Computed values

GGA-PBEsol run on TaAs2 in I4/mmm, (110) surface, 9.6 Å film finished: work function = 4.29 eV
r2SCAN+D3(BJ)+SOC run on InAl7P4As4 in Pm, Te atom occupying a P lattice site (site 2 of 4), substituted fraction x = 1/16 (remark: doubtful: it includes the strain energy of another functional's geometry) finished: substitution energy = 1.76 eV